First-principles data

cubic ArTlTaCl6 in F-43m, #216 was studied in r2SCAN+rVV10, where its E_f equals -1.42 eV atom⁻¹.

trigonal AlScMg2Te5 in P3m1, #156 was studied in r2SCAN+rVV10, where its mean atomic volume equals 28.9 Å^3/atom.

tetragonal Mn4ZnO5 in I-4, #82 was studied in r2SCAN+U, where its maximal altermagnetic spin-splitting energy equals 0.15 eV, its average altermagnetic spin splitting equals 0.019 eV and its energy of the lowest non-altermagnetic order relative to the lowest altermagnetic order equals 1.3 meV per magnetic atom.

Within r2SCANh, orthorhombic copper(I) gallium oxide in Pna21, #33 is found to have a magnetic moment per atom of 0.00 μ_B/atom.

monoclinic CuRb2F4 in P21/c, #14 was studied in r2SCAN+rVV10, where its maximum local magnetic moment equals 0.75 μ_B, its magnetic polarization J equals 0.09 T and its FM stabilisation energy against the most favourable competing order equals 0.0 meV per magnetic atom.

Ti2SnS5 in C2/m was studied in r2SCAN+rVV10, where its mean atomic volume equals 21.8 Å^3/atom.

Within r2SCAN meta-GGA, orthorhombic PtSrBaH6 in Pbam, #55 is found to have a ρ_calc of 5.94 g/cm3, an energy relative to competing phases of 8 meV atom⁻¹ and an atomisation energy per atom of 3.28 eV atom⁻¹.

Within r2SCAN+U+rVV10, monoclinic RuMnOBr4 in P2/m, #10 is found to have a magnetic moment per atom of 0.00 μ_B/atom.

Within r2SCAN meta-GGA, orthorhombic Al6AuZr2 in Cmmm, #65 (without spin polarization) is found to have an E_f of -0.40 eV atom⁻¹.

Within r2SCAN+rVV10, CsAuO2 in Cmcm is found to have a ρ_calc of 6.39 g/cm3 and an atomisation energy per atom of 3.46 eV atom⁻¹.

tetragonal RhRuLiSb in P4/nmm, #129 was studied in r2SCAN meta-GGA, where its elastic shear modulus equals 89 GPa and its tensile modulus equals 229 GPa.

Within r2SCAN meta-GGA, cubic iron trihydride in Pm-3m, #221 is found to have a maximum local magnetic moment of 2.05 μ_B, a magnetic polarization J of 0.00 T, an abs((N_↑ − N_↓)/(N_↑ + N_↓)) at EF of 0.0 % and a FM stabilisation energy against the most favourable competing order of -37 meV per magnetic atom.